Formula & Space group & Case & Method & Lowest optical-branch frequency at the BZ center (negative for an imaginary mode) [cm-1] \\
\hline
Ru2NiAl3 & P-3m1 & 2.5 GPa & r²SCAN & 199.4 \\